dissociation of adsorbed MoO2F2 into adsorbed MoOF2 and O on CO-precovered Mo(110) (10.7 CO per nm²), surface cell area 1.12 nm² | harmonic transition-state theory on rev-vdW-DF2 (remark: this method missed its lab check on clean surfaces' barriers; the layer rearranges into a higher form than its reference, and a lower one may exist; may be too fast, as any rise to the separated fragments isn't counted) | 200 °C forward rate constant, log10(k/s⁻¹): 0.3 | 300 °C forward rate constant, log10(k/s⁻¹): 2.4 | 400 °C forward rate constant, log10(k/s⁻¹): 3.9